DFT results

a-Ti0.50(Si,Ge)0.50/Si0.5Ge0.5 (contact sample 2, dopant: P on Ge, plane 2, site 1, NN: 2 Ge, 2 Si) / a tunnelling model on HSE06 with spin–orbit coupling / log base 10 of the area-specific contact resistance in Ω cm² -9.12